Compound; Case; Theory; Remark; Decadic logarithm of the uptake rate ratio r(W(110))/r(SiO2) at 150 °C; Decadic logarithm of the uptake rate ratio r(W(110))/r(SiO2) at 250 °C; Decadic logarithm of the uptake rate ratio r(W(110))/r(SiO2) at 350 °C
pristine W(110) compared to a-SiO2 with a surface OH density of 4.1 per nm²; "initial uptake of HfCl4 after the inhibitor hexafluoroacetylacetone (enol) (100 Pa; a layer with a one-molecule gap in each cell wherever it stays), at 10 Pa precursor"; transition-state theory on optB88-vdW//r²SCAN+rVV10 (no better than guessing on published processes); "r2SCAN+rVV10 missed its lab check on sticking probabilities; first steps on ideal surfaces, not a film's selectivity; one patch of a glass that a learned potential made; the slab has a lower form; this approach missed its lab check on selectivity; uptake on W(110) may be too high"; 0.0; 0.0; -0.4